BiSbS3 [Pnma] by a thermal average over PBEsol's bands (fitted to HSE06's, with spin-orbit coupling) -> electron effective mass for conductivity calculations 0.50 m₀